{"formula": "δ-Al₃Pd₂ (10-10)", "case": "18.2 Å thick film", "xc": "r2SCAN", "mean density of states in a window of roughly ±0.2 eV centred on EF [states/eV per atom]": 0.262}
{"formula": "ZrIr5P", "sg": "P4/mmm", "case": "Hf substituting for Zr, 1 in 4", "xc": "r2SCAN+SOC", "mean density of states in a window of roughly ±0.4 eV centred on EF [states/eV per atom]": 0.551}
{"formula": "Mg₂ScSn₃", "sg": "#65", "xc": "r2SCAN-L", "remark": "doubtful: it includes the strain energy of another functional's geometry", "ΔHf [eV per atom]": -0.24}
{"formula": "GaNi₆W", "sg": "#123", "xc": "MS1", "mean density of states in a window of roughly ±0.4 eV centred on EF [states/eV per atom]": 0.745}
{"formula": "Br₃CsK₂", "sg": "#164", "case": "Se on the Br site (next to 6 K), 1 of 12 replaced", "xc": "mTASK", "remark": "doubtful: differences from other cells or methods may come from unequal k-meshes, smearings or other settings", "maximum atom-resolved spin moment [Bohr magnetons]": 0.551}
{"formula": "AsKRb₂ (11-20)", "sg": "#194", "case": "14.6 Å thick film", "xc": "LDA", "computed bandgap [eV]": 0.00}
{"formula": "Au₄BiIn₂Sb", "sg": "#139", "case": "neutral Au antisite on the Sb site, 32-atom simulation cell, with respect to the elemental phases", "xc": "PET-MAD-S 1.6 (machine-learned potential)", "formation energy [eV]": 0.33}
{"formula": "Nb₅Se₄", "sg": "#87", "case": "Cl on the Se site, 1 of 12 replaced", "xc": "HSE06", "mean density of states in a window of roughly ±0.4 eV centred on EF [states/eV per atom]": 0.409}
{"formula": "LaNi₄Pt", "sg": "#65", "xc": "r2SCAN", "longitudinal wave speed cL in a polycrystal [km/s]": 4.852, "shear sound speed (polycrystalline) [km/s]": 2.550, "elastic Debye temperature θD [K]": 345.1}
{"formula": "Ag₂In₂STe₃", "sg": "#5", "case": "As on the S site, 1 of 4 replaced", "xc": "r2SCAN+rVV10", "substitutional energy [eV]": 1.57}
{"formula": "RbScTe₂", "sg": "#194", "case": "neutral Rb vacancy, 32-atom host supercell", "xc": "r2SCAN", "average outward relaxation of the first-neighbor shell around the defect [Å]": 0.002, "maximum host-atom displacement [Å]": 0.022}
{"formula": "Cr₅MnRh₆", "sg": "#65", "xc": "SevenNet-l3i5 (machine-learned potential)", "remark": "not the ground state", "bulk elastic modulus [GPa]": 186}
{"formula": "LiNaO₄Se (100)", "sg": "#82", "case": "7.9 Å thick film", "xc": "r2SCAN", "E_vac − E_VBM [eV]": 7.87}
{"formula": "Ag2AlF5", "case": "(010) film, about 14 Å thick (on the ordered crystal's own axes)", "xc": "PBEsol+D3", "E_vac − E_VBM [eV]": 6.78}
{"formula": "nickel tantalate (100)", "sg": "#136", "case": "4.7 Å thick film", "xc": "r2SCAN+rVV10", "E_vac − E_VBM [eV]": 7.23}
{"formula": "B₂BaO₇Sb₂", "sg": "#155", "xc": "PBEsol+D3(BJ)", "computed bandgap [eV]": 2.06}
{"formula": "NiAs-type aluminum monophosphide", "sg": "#194", "case": "As on the Al site, 1 of 18 replaced", "xc": "LAK", "mean density of states in a window of roughly ±0.4 eV centred on EF [states/eV per atom]": 0.115}
{"formula": "Ca₃Ga₄Pt₄", "sg": "#121", "xc": "HSE06", "mean density of states in a window of roughly ±0.4 eV centred on EF [states/eV per atom]": 0.261}
{"formula": "HfOZr", "sg": "#14", "xc": "r2SCAN-L", "mean density of states in a window of roughly ±0.4 eV centred on EF [states/eV per atom]": 0.393}
{"formula": "CrPd3Au", "sg": "C2/c", "case": "(110) surface, 8.6 Å film", "xc": "HSEsol", "remark": "not the ground state", "magnetic moment per atom [μB/atom]": 0.81}
{"formula": "Hf₂Se₁₀Sn₂Zr", "sg": "#2", "case": "neutral Sn vacancy, 30-atom host supercell", "xc": "rVV10", "average outward relaxation of the first-neighbor shell around the defect [Å]": -0.180, "maximum host-atom displacement [Å]": 0.961}
{"formula": "CuGe₂Hg₂Na₃S₈", "sg": "#5", "xc": "PET-MAD-S 1.6 (machine-learned potential)", "shear sound speed (polycrystalline) [km/s]": 1.710, "elastic Debye temperature θD [K]": 200.2}
{"formula": "Heusler GeLiNi₂", "case": "Mn on the Ni site, 1 of 16 replaced", "xc": "r2SCAN", "lattice constant a [Å]": 5.647, "mean dopant-site bond length (CN = 8) [Å]": 2.523, "volumetric strain based on volume per atom [%]": 1.641}
{"formula": "AgAuCaIn", "sg": "#216", "xc": "PBEsol", "mean density of states in a window of roughly ±0.2 eV centred on EF [states/eV per atom]": 0.394, "Fermi velocity averaged over the Fermi surface [10⁵ m/s]": 8.815, "Voigt–Reuss–Hill shear modulus [GPa]": 21.03, "E_VRH [GPa]": 57.51, "second-order elastic constant C11 [GPa]": 87.70, "second-order elastic constant C12 [GPa]": 64.60}
{"formula": "CaCu₃", "sg": "#166", "xc": "PBEsol", "mean density of states in a window of roughly ±0.2 eV centred on EF [states/eV per atom]": 0.405, "Fermi velocity averaged over the Fermi surface [10⁵ m/s]": 7.241}
{"formula": "GeSi₂Ti₂V", "sg": "#65", "xc": "r2SCAN", "lattice constant a [Å]": 3.549, "b-axis length [Å]": 4.313, "cell parameter along the c axis [Å]": 11.21, "mass density [g/cm3]": 5.333, "mean nearest-neighbour distance [Å]": 2.549, "closest atom–atom distance [Å]": 2.493}
{"formula": "Pt5Ni4", "sg": "I4/mmm", "case": "(110) surface, 5.7 Å film", "xc": "PBEsol", "computed bandgap [eV]": 0.00}
{"formula": "B2 rhodium aluminide", "sg": "#221", "xc": "r2SCAN+rVV10", "mean density of states in a window of roughly ±0.4 eV centred on EF [states/eV per atom]": 0.302}
{"formula": "PbSe₂Sn", "sg": "#160", "xc": "HSE06", "computed bandgap [eV]": 0.68}
{"formula": "PdSb₅Ti₁₀", "sg": "#5", "xc": "BEEF-vdW", "mean density of states in a window of roughly ±0.4 eV centred on EF [states/eV per atom]": 1.020}
{"formula": "CsAcS2", "sg": "R-3m", "case": "(11-20) surface, 11.1 Å film", "xc": "PBEsol", "γ_surf [J/m2]": 0.62}
{"formula": "Ag₂Au₇ (0001)", "sg": "#162", "case": "14.2 Å thick film", "xc": "PBEsol", "γ_surf [J/m2]": 0.91}